Formula & Space group & Theory & Direct absorption edge (α = 1 μm⁻¹) [eV] & Theoretical absorption onset energy minus bandgap [eV] & Direct absorption edge (α = 10 μm⁻¹) [eV] & Direct absorption coefficient at 589 nm [per μm] & Maximum theoretical PV efficiency for a 0.5-micrometer-thick absorber (direct absorption only) [%] \\
\hline
Ac2HgO2S2 & P-3m1 & r2SCAN+rVV10 shifted to the HSE06 gap & 3.48 & 0.60 & 4.55 & 0.00 & 1.6 \\
monticellite (CaMgSiO$_{4}$) & Pnma & r2SCAN shifted to the HSE06 gap & 6.97 & 0.44 & 7.76 & 0.00 & 0.0 \\
monoclinic Rb$_{2}$CeAcSe$_{4}$ & P2/m & r2SCAN+rVV10 shifted to the HSE06 gap & 4.76 & 1.64 & 4.95 & 0.00 & 0.9 \\
rhombohedral SrCaNBr & R3m & r2SCAN shifted to the HSE06 gap & 3.26 & 0.03 & 3.76 & 0.00 & 2.5 \\
K3TlAc2O6 & C2/m & r2SCAN shifted to the HSE06 gap & 3.36 & 0.55 & 3.64 & 0.00 & 1.7 \\
RaYbSi4N7 & P63mc & r2SCAN shifted to the HSE06 gap & 3.56 & 0.01 & 4.49 & 0.00 & 1.0 \\
monoclinic SnV$_{2}$Cl$_{6}$ & C2/m & r2SCAN+U+rVV10 shifted to the HSE06 gap & 3.11 & 0.17 & 4.36 & 0.00 & 3.0 \\
BaZnSiS4 & Fdd2 & r2SCAN+rVV10 shifted to the HSE06 gap & 4.62 & 0.47 & 5.02 & 0.00 & 0.0 \\
KHg(CN)2I & Cmcm & r2SCAN shifted to the HSE06 gap with spin–orbit coupling & 3.42 & 0.15 & 3.80 & 0.00 & 1.5 \\
monoclinic NiNb$_{2}$O$_{6}$ & C2/m & r2SCAN+U shifted to the HSE06 gap & 3.44 & 0.40 & 3.88 & 0.00 & 1.3 \\
trigonal CaFeZn$_{2}$H$_{8}$ & P$\bar{3}$ & r2SCAN shifted to the HSE06 gap & 3.90 & 0.80 & 4.57 & 0.00 & 0.1 \\
monoclinic PbInClF$_{2}$ & P2$_{1}$/m & r2SCAN+rVV10 shifted to the HSE06 gap & 3.47 & 0.29 & 3.59 & 0.00 & 1.3 \\
K2Fe2O(BO3)2 & P321 & r2SCAN+U shifted to the HSE06 gap & 4.56 & 0.05 & 4.80 & 0.00 & 0.0 \\
triclinic C$_{8}$H$_{8}$N$_{18}$O$_{8}$ & P$\bar{1}$ & r2SCAN+rVV10 shifted to the HSE06 gap & 2.92 & 0.05 & 3.16 & 0.00 & 5.2 \\
monoclinic C$_{12}$H$_{15}$NO$_{2}$ & P2$_{1}$ & r2SCAN+rVV10 shifted to the HSE06 gap & 5.29 & 0.01 & 5.34 & 0.00 & 0.0 \\
NiSeO3 & C2/m & r2SCAN+U+rVV10 shifted to the HSE06 gap & 4.15 & 0.05 & 4.76 & 0.00 & 0.0 \\